TaV₃C₂N₂ (space group #156) was studied in PET-OMAD-S (machine-learned potential), where its single-crystal elastic constant C44 equals 224.3 GPa, its Poisson's ratio (Hill) equals 0.228, its polycrystalline P-wave velocity equals 8.206 km/s, its polycrystalline shear wave velocity equals 4.874 km/s and its θD from elastic constants equals 764.3 K.

Within PBEsol, ScInS2 (space group R3m) is found to have a heat of formation of -1.35 eV atom⁻¹.

Ti₃Ga (space group #223) was studied in HSE06 (remark: doubtful: it includes the strain energy of another functional's geometry), where its heat of formation equals -0.29 eV atom⁻¹.

Within r2SCAN, Ca2Os2Ge2C (space group C2/m) (on the lattice of Ca2Fe2Ge2C) is found to have a N(E) within ~0.2 eV of EF of 0.320 states/eV per atom.